We ran r2SCAN meta-GGA on an ultrathin sheet of Mo4TeSe2S5 and found that its energy of mixing from Mo2SeS3 and Mo2Te3Se as such sheets is -0.211 meV/atom.
We ran r2SCAN meta-GGA on monoclinic GaZn7Pd4La (Cm) (two solute atoms near each other) and found that its lattice constant a is 10.33 Å, its lattice constant b is 8.826 Å, its lattice constant c is 10.35 Å and its shortest distance between the two Ga atoms is 2.556 Å.
We ran HSE06 hybrid DFT on monoclinic Ag6RbCsTe4 (C2/m) and found that its elastic Debye temperature is 100.0 K.
We ran DFT (PBEsol) on a Pb-for-Ta substitution (next to 5 As, 3 P and 3 Ta) in monoclinic MoTa3As4P4 (Cm) (1 in every 9 substituted) and found that its density of states within about 0.4 eV of the Fermi level is 0.356 states/eV per atom.
When a Fe-for-Co substitution (site 1 of 5) in trigonal Co5Ir2Ru3 (P3m1) (20% Fe doping) is calculated with r2SCAN meta-GGA, the density of states within about 0.4 eV of the Fermi level is 0.901 states/eV per atom, the spin polarisation near the Fermi level is -22.72 %, the net spin moment of the cell is 10.66 μB and the largest spin moment on one atom is 2.946 μB.
We ran r²SCAN+D3(BJ)-ATM on triclinic GaIn5Mg4(001) surface (P-1) (13.5-Å-thick slab) and found that its calculated band gap is 0.00 eV.
When a neutral C interstitial in RhCu7 (Fm-3m) (32-atom cell, Rh-rich) is calculated with DFT (PBEsol), the formation energy is 1.63 eV.
We ran HSE06 hybrid DFT on tetragonal In3Mn2 (P4/m) (remark: not the ground state) and found that its formation energy is 0.02 eV per atom.
When monoclinic PdNiCo6Fe (Cm) is calculated with MACE-MPA-0 (machine-learned potential), the formation energy is 0.04 eV per atom.
When orthorhombic CsI2Br (Pnma) is calculated with r2SCAN meta-GGA, the formation energy is -1.23 eV per atom.
We ran PET-OMat-S (machine-learned potential) on monoclinic Ag3Br4Cl (Cm) and found that its volume is 30.1 Å³ per atom.
We ran HSE06 hybrid DFT on the (11-20) surface of MgPb3SnS5 (R3m) (6.1 Å film) and found that its ionization potential is 4.67 eV.